Simulation summary

platinum impurity at the CSL Σ5 (210)[001] symmetric tilt boundary in fcc copper, substituting on the most compressed Cu site, one solute atom per 0.86 nm² by r2SCAN (remark: this method missed its lab check) → E_seg relative to a substitutional site in bulk Cu (negative if bound) 0.01 eV